[SevenNet-l3i5 (machine-learned potential)] monoclinic NbRh (P2/m, No. 10), Nb-site Ti (site 1 of 2), 1 in 12: substitutional energy = -0.69 eV
[r2SCAN+SOC] tetragonal Pt (I4/mmm, No. 139), Be substitutional, 1 in 36 (remark: doubtful: it includes the strain energy of another functional's geometry): substitutional energy = -1.09 eV
[r2SCAN+D3(BJ)-ATM] 4H(a)-TaSe2, Ta-site Na (site 3 of 3), 1 in 12: substitutional energy = 1.98 eV
[DFT-LDA] trigonal ordered W0.75Mo0.25S0.5SeTe0.5 (P3m1, No. 156), Se-site As (site 3 of 4), 1 in 12 (remark: doubtful: it includes the strain energy of another functional's geometry): substitutional energy = 1.38 eV
[rVV10] trigonal NbW2S3Se3 (P3m1, No. 156), Nb-site vanadium, 1 in 4: substitutional energy = 0.40 eV
[r2SCAN+rVV10] monoclinic H2FePO5 (C2/c, No. 15), Fe-site Ni, 1 in 4 (remark: not the ground state; doubtful: the cell isn't fully relaxed): substitutional energy = 1.72 eV
[optB88-vdW] NbNi5 (F-43m), W substituting for Nb, 1 in 4 (remark: doubtful: it includes the strain energy of another functional's geometry): substitutional energy = 1.16 eV
[optPBE-vdW] NpH3 (P-3m1), Y substituting for Np, 1 in 12 (remark: doubtful: it includes the strain energy of another functional's geometry): substitutional energy = -1.60 eV
[PET-OMat-S+D3(BJ) (machine-learned potential)] tetragonal Ba2CuSi2O7 (P-42_1m, No. 113), Si-site Bi, 1 in 8: substitutional energy = 7.53 eV
[AM05] MgYCu (C2/m), Sn substituting for Mg, 1 in 12 (remark: doubtful: it includes the strain energy of another functional's geometry): substitutional energy = -1.12 eV
[vdW-DF] triclinic ordered GaTe0.375S0.625 (P1, No. 1), S-site P (site 4 of 5), 1 in 10 (remark: doubtful: it includes the strain energy of another functional's geometry): substitutional energy = 1.64 eV
[r2SCAN meta-GGA] monoclinic ZrSbSe (C2/m, No. 12), Sb-site Pb, 1 in 10: substitutional energy = 0.92 eV
[AM05] Hf3NbMo2N6 (R3), W substituting for Hf (site 3 of 3), 1 in 12 (remark: doubtful: it includes the strain energy of another functional's geometry): substitutional energy = 2.29 eV
[vdW-DF2] orthorhombic Sr2GeSe4 (Ama2, No. 40), Se-site I (3-fold site), 1 in 16 (remark: doubtful: it includes the strain energy of another functional's geometry): substitutional energy = 0.01 eV
[DFT (PBEsol)] monoclinic LaSbO4 (C2/c, No. 15), La-site Sr, 1 in 8: substitutional energy = 3.81 eV
[HSE06 hybrid DFT] tetragonal Sr2Pd4Sn3As (P-4m2, No. 115), Pd-site Ni (site 3 of 3), 1 in 16 (remark: doubtful: it includes the strain energy of another functional's geometry): substitutional energy = 0.82 eV
[BEEF-vdW] Cu2HgGeSe2Te2 (C2), Cl substituting for Te, 1 in 8 (remark: doubtful: it includes the strain energy of another functional's geometry): substitutional energy = -0.34 eV
[PET-OMAD-S (machine-learned potential)] NiCu2Zn3 (P-3m1), Pt substituting for Cu (site 3 of 3), 1 in 12: substitutional energy = -0.86 eV
[PET-OMat-S (machine-learned potential)] hexagonal Cu10Sn3 (P6_3/m, No. 176), Sn-site Ga, 1 in 6: substitutional energy = -0.22 eV
[MACE-MPA-0 (machine-learned potential)] trigonal MgCd2STe2 (P3m1, No. 156), Cd-site In (next to 3 S and 1 Te), 1 in 8: substitutional energy = 0.62 eV
[DFT-LDA] Sc2V2O7 (C2/m), Mn substituting for Sc, 1 in 6 (remark: doubtful: it includes the strain energy of another functional's geometry): substitutional energy = 4.92 eV
[DFT (PBEsol)] orthorhombic Mg2BiVO6 (Cmcm, No. 63), O-site Cl (4-fold site), 1 in 24: substitutional energy = 3.33 eV
[HSE06 hybrid DFT] trigonal Cd4Hg2SeTe5 (P3m1, No. 156), Te-site As (site 5 of 5), 1 in 15 (remark: doubtful: it includes the strain energy of another functional's geometry): substitutional energy = 1.41 eV
[HSE06 hybrid DFT] GaAs, As-site Cl, 1 in 27 (remark: doubtful: it includes the strain energy of another functional's geometry): substitutional energy = 1.99 eV